Relaxed structures from a DFT study of CH2C(CH2)NH2 adsorbed on Al-terminated NiAl(100)

They can include metastable forms and reference structures, such as a clean host or a free molecule. Learned potentials proposed many of the starting structures, and made any amorphous part.

A slab (Al48C3H6NNi36), relaxed in rev-vdW-DF2 with the first 48 atoms held:
94
Lattice="10.3862 0 0 -3.9947 9.5872 0 0 0 25" pbc="T T F"
Al 1.997 0.4 6
Al 5.992 1.198 6
Al -0.399 1.997 6
Al 3.595 2.796 6
Al 7.59 3.595 6
Al 1.198 4.394 6
Al 5.193 5.193 6
Al -1.198 5.992 6
Al 2.796 6.791 6
Al 6.791 7.59 6
Al 0.399 8.389 6
Al 4.394 9.188 6
Ni 0 0 7.44
Ni 3.995 0.799 7.44
Ni 7.989 1.598 7.44
Ni 1.598 2.397 7.44
Ni 5.593 3.196 7.44
Ni -0.799 3.995 7.44
Ni 3.196 4.794 7.44
Ni 7.19 5.593 7.44
Ni 0.799 6.392 7.44
Ni 4.794 7.19 7.44
Ni -1.598 7.989 7.44
Ni 2.397 8.788 7.44
Al 1.997 0.4 8.881
Al 5.992 1.198 8.881
Al -0.399 1.997 8.881
Al 3.595 2.796 8.881
Al 7.59 3.595 8.881
Al 1.198 4.394 8.881
Al 5.193 5.193 8.881
Al -1.198 5.992 8.881
Al 2.796 6.791 8.881
Al 6.791 7.59 8.881
Al 0.399 8.389 8.881
Al 4.394 9.188 8.881
Ni 0 0 10.321
Ni 3.995 0.799 10.321
Ni 7.989 1.598 10.321
Ni 1.598 2.397 10.321
Ni 5.593 3.196 10.321
Ni -0.799 3.995 10.321
Ni 3.196 4.794 10.321
Ni 7.19 5.593 10.321
Ni 0.799 6.392 10.321
Ni 4.794 7.19 10.321
Ni -1.598 7.989 10.321
Ni 2.397 8.788 10.321
Al -0.401 2.009 11.744
Al 4.41 9.187 11.74
Al 2.007 0.396 11.775
Al 5.955 1.182 11.763
Al 3.595 2.792 11.754
Al 7.598 3.611 11.764
Al 1.186 4.403 11.787
Al 5.179 5.188 11.764
Al -1.186 6.023 11.798
Al 2.783 6.766 11.775
Al 6.819 7.597 11.761
Al 0.395 8.366 11.806
Ni 7.938 1.582 13.134
Ni 1.607 2.397 13.238
Ni 5.614 3.191 13.22
Ni 7.18 5.606 13.202
Ni 4.814 7.207 13.152
Ni 2.445 8.759 13.185
Ni -3.975 9.584 13.233
Ni 3.956 0.766 13.331
Ni -0.825 4.052 13.296
Ni 3.153 4.769 13.303
Ni 0.821 6.342 13.381
Ni -1.598 8.062 13.353
Al -0.507 1.987 14.478
Al 3.671 2.801 14.535
Al 6.038 1.153 14.615
Al 7.552 3.584 14.643
Al 5.202 5.237 14.599
Al -1.251 6.032 14.649
Al 2.874 6.797 14.636
Al 6.757 7.584 14.62
Al 4.414 9.189 14.605
Al 1.922 0.48 14.721
Al 1.165 4.294 14.722
Al 0.476 8.386 14.659
N 3.542 2.779 16.63
C 1.799 1.136 16.842
C 1.312 3.649 16.844
C 2.162 2.51 16.897
H 4.185 2.045 16.957
H 3.861 3.7 16.958
H 0.78 0.909 17.169
H 0.282 3.478 17.172
H 2.544 0.444 17.259
H 1.745 4.57 17.259

A slab (Al48C3H6NNi36), relaxed in rev-vdW-DF2 with the first 48 atoms held:
94
Lattice="10.3862 0 0 -3.9947 9.5872 0 0 0 25" pbc="T T F"
Al 1.997 0.4 6
Al 5.992 1.198 6
Al -0.399 1.997 6
Al 3.595 2.796 6
Al 7.59 3.595 6
Al 1.198 4.394 6
Al 5.193 5.193 6
Al -1.198 5.992 6
Al 2.796 6.791 6
Al 6.791 7.59 6
Al 0.399 8.389 6
Al 4.394 9.188 6
Ni 0 0 7.44
Ni 3.995 0.799 7.44
Ni 7.989 1.598 7.44
Ni 1.598 2.397 7.44
Ni 5.593 3.196 7.44
Ni -0.799 3.995 7.44
Ni 3.196 4.794 7.44
Ni 7.19 5.593 7.44
Ni 0.799 6.392 7.44
Ni 4.794 7.19 7.44
Ni -1.598 7.989 7.44
Ni 2.397 8.788 7.44
Al 1.997 0.4 8.881
Al 5.992 1.198 8.881
Al -0.399 1.997 8.881
Al 3.595 2.796 8.881
Al 7.59 3.595 8.881
Al 1.198 4.394 8.881
Al 5.193 5.193 8.881
Al -1.198 5.992 8.881
Al 2.796 6.791 8.881
Al 6.791 7.59 8.881
Al 0.399 8.389 8.881
Al 4.394 9.188 8.881
Ni 0 0 10.321
Ni 3.995 0.799 10.321
Ni 7.989 1.598 10.321
Ni 1.598 2.397 10.321
Ni 5.593 3.196 10.321
Ni -0.799 3.995 10.321
Ni 3.196 4.794 10.321
Ni 7.19 5.593 10.321
Ni 0.799 6.392 10.321
Ni 4.794 7.19 10.321
Ni -1.598 7.989 10.321
Ni 2.397 8.788 10.321
Al -0.389 1.99 11.732
Al 7.579 3.602 11.732
Al 2.014 0.391 11.774
Al 5.978 1.175 11.766
Al 3.585 2.801 11.786
Al 1.204 4.419 11.778
Al 5.179 5.205 11.773
Al -1.177 6.007 11.778
Al 2.797 6.795 11.803
Al 6.799 7.582 11.786
Al 0.403 8.391 11.803
Al 4.378 9.165 11.766
Ni 7.999 1.612 13.143
Ni -0.004 0.01 13.162
Ni 1.572 2.408 13.215
Ni 5.603 3.196 13.162
Ni -0.834 3.942 13.154
Ni 7.21 5.573 13.216
Ni 3.982 0.793 13.31
Ni 3.183 4.818 13.341
Ni 0.842 6.457 13.343
Ni 4.793 7.176 13.31
Ni -1.57 7.987 13.341
Ni 2.383 8.767 13.351
Al 1.933 0.433 14.61
Al 6.029 1.254 14.575
Al -0.427 1.987 14.614
Al 3.598 2.8 14.636
Al 7.591 3.566 14.614
Al 1.123 4.371 14.584
Al 5.249 5.146 14.61
Al -1.191 5.914 14.584
Al 6.793 7.594 14.636
Al 4.431 9.244 14.575
Al 2.841 6.792 14.762
Al 0.383 8.43 14.762
C 2.63 6.864 16.864
C 0.53 8.263 16.864
H 2.035 5.964 17.069
H -0.071 7.367 17.068
C 1.928 8.085 17.169
H 3.631 6.793 17.308
H 0.079 9.159 17.308
H 6.207 0.486 17.596
N 2.633 9.144 17.593
H 3.652 9.114 17.596

A slab (Al48C3H6NNi36), relaxed in rev-vdW-DF2 with the first 48 atoms held:
94
Lattice="10.3862 0 0 -3.9947 9.5872 0 0 0 25" pbc="T T F"
Al 1.997 0.4 6
Al 5.992 1.198 6
Al -0.399 1.997 6
Al 3.595 2.796 6
Al 7.59 3.595 6
Al 1.198 4.394 6
Al 5.193 5.193 6
Al -1.198 5.992 6
Al 2.796 6.791 6
Al 6.791 7.59 6
Al 0.399 8.389 6
Al 4.394 9.188 6
Ni 0 0 7.44
Ni 3.995 0.799 7.44
Ni 7.989 1.598 7.44
Ni 1.598 2.397 7.44
Ni 5.593 3.196 7.44
Ni -0.799 3.995 7.44
Ni 3.196 4.794 7.44
Ni 7.19 5.593 7.44
Ni 0.799 6.392 7.44
Ni 4.794 7.19 7.44
Ni -1.598 7.989 7.44
Ni 2.397 8.788 7.44
Al 1.997 0.4 8.881
Al 5.992 1.198 8.881
Al -0.399 1.997 8.881
Al 3.595 2.796 8.881
Al 7.59 3.595 8.881
Al 1.198 4.394 8.881
Al 5.193 5.193 8.881
Al -1.198 5.992 8.881
Al 2.796 6.791 8.881
Al 6.791 7.59 8.881
Al 0.399 8.389 8.881
Al 4.394 9.188 8.881
Ni 0 0 10.321
Ni 3.995 0.799 10.321
Ni 7.989 1.598 10.321
Ni 1.598 2.397 10.321
Ni 5.593 3.196 10.321
Ni -0.799 3.995 10.321
Ni 3.196 4.794 10.321
Ni 7.19 5.593 10.321
Ni 0.799 6.392 10.321
Ni 4.794 7.19 10.321
Ni -1.598 7.989 10.321
Ni 2.397 8.788 10.321
Al -0.393 1.983 11.74
Al 4.382 9.184 11.745
Al 2.001 0.37 11.761
Al 5.981 1.184 11.764
Al 3.595 2.811 11.764
Al 7.591 3.635 11.763
Al 1.216 4.416 11.775
Al 5.197 5.195 11.753
Al -1.18 6.005 11.806
Al 2.783 6.799 11.787
Al 6.798 7.582 11.776
Al 0.376 8.365 11.798
Ni 7.984 1.65 13.134
Ni 3.978 0.802 13.202
Ni 1.59 2.371 13.151
Ni 5.605 3.176 13.219
Ni -0.754 3.961 13.185
Ni 4.796 7.181 13.24
Ni -3.985 9.57 13.233
Ni 3.201 4.842 13.303
Ni 7.206 5.64 13.331
Ni 2.334 8.789 13.297
Ni 0.853 6.389 13.382
Ni -1.666 7.961 13.355
Al 5.218 5.119 14.534
Al 4.362 9.29 14.48
Al 1.989 0.433 14.62
Al 5.987 1.238 14.643
Al -0.394 1.979 14.605
Al 3.557 2.77 14.598
Al 7.649 3.569 14.614
Al 1.223 4.319 14.636
Al 0.342 8.421 14.649
Al -1.167 5.922 14.659
Al 2.876 6.859 14.723
Al 6.686 7.627 14.723
N 5.185 5.239 16.629
C 3.526 6.965 16.845
C 6.034 7.478 16.846
C 4.904 6.616 16.899
H 4.454 4.591 16.953
H 6.108 4.925 16.958
H 3.291 7.981 17.176
H 5.854 8.505 17.178
H 2.842 6.211 17.26
H 6.959 7.054 17.258

A slab (Al48C3H6NNi36), relaxed in rev-vdW-DF2 with the first 48 atoms held:
94
Lattice="10.3862 0 0 -3.9947 9.5872 0 0 0 25" pbc="T T F"
Al 1.997 0.4 6
Al 5.992 1.198 6
Al -0.399 1.997 6
Al 3.595 2.796 6
Al 7.59 3.595 6
Al 1.198 4.394 6
Al 5.193 5.193 6
Al -1.198 5.992 6
Al 2.796 6.791 6
Al 6.791 7.59 6
Al 0.399 8.389 6
Al 4.394 9.188 6
Ni 0 0 7.44
Ni 3.995 0.799 7.44
Ni 7.989 1.598 7.44
Ni 1.598 2.397 7.44
Ni 5.593 3.196 7.44
Ni -0.799 3.995 7.44
Ni 3.196 4.794 7.44
Ni 7.19 5.593 7.44
Ni 0.799 6.392 7.44
Ni 4.794 7.19 7.44
Ni -1.598 7.989 7.44
Ni 2.397 8.788 7.44
Al 1.997 0.4 8.881
Al 5.992 1.198 8.881
Al -0.399 1.997 8.881
Al 3.595 2.796 8.881
Al 7.59 3.595 8.881
Al 1.198 4.394 8.881
Al 5.193 5.193 8.881
Al -1.198 5.992 8.881
Al 2.796 6.791 8.881
Al 6.791 7.59 8.881
Al 0.399 8.389 8.881
Al 4.394 9.188 8.881
Ni 0 0 10.321
Ni 3.995 0.799 10.321
Ni 7.989 1.598 10.321
Ni 1.598 2.397 10.321
Ni 5.593 3.196 10.321
Ni -0.799 3.995 10.321
Ni 3.196 4.794 10.321
Ni 7.19 5.593 10.321
Ni 0.799 6.392 10.321
Ni 4.794 7.19 10.321
Ni -1.598 7.989 10.321
Ni 2.397 8.788 10.321
Al 3.59 2.804 11.743
Al 5.2 5.198 11.745
Al 1.979 0.382 11.775
Al 5.995 1.149 11.763
Al -0.401 1.989 11.761
Al 7.603 3.603 11.763
Al 1.196 4.416 11.761
Al -1.171 6.016 11.787
Al 2.789 6.799 11.78
Al 6.794 7.592 11.77
Al 0.396 8.379 11.804
Al 4.384 9.19 11.777
Ni 5.604 3.134 13.115
Ni 3.943 0.819 13.207
Ni 1.611 2.414 13.16
Ni -0.787 4.009 13.196
Ni 3.179 4.809 13.236
Ni 7.985 1.625 13.255
Ni 7.251 5.605 13.259
Ni 0.856 6.402 13.339
Ni 4.778 7.203 13.254
Ni -1.627 7.993 13.332
Ni 6.367 9.565 13.304
Ni 2.406 8.723 13.37
Al 5.23 5.074 14.472
Al 1.967 0.453 14.645
Al 5.938 1.22 14.584
Al -0.361 2.046 14.581
Al 3.596 2.815 14.607
Al 7.584 3.589 14.646
Al 1.203 4.357 14.625
Al 6.728 7.546 14.622
Al 4.375 9.275 14.632
Al -1.154 5.969 14.658
Al 2.89 6.737 14.747
Al 0.371 8.433 14.653
N 6.014 7.358 16.716
C 3.58 6.833 16.822
C 4.451 9.18 16.813
H 6.148 6.363 16.94
C 4.648 7.787 16.877
H 9.287 0.242 17.073
H 3.847 5.801 17.077
H 3.474 9.546 17.135
H 6.651 7.928 17.286
H 2.681 7.174 17.351
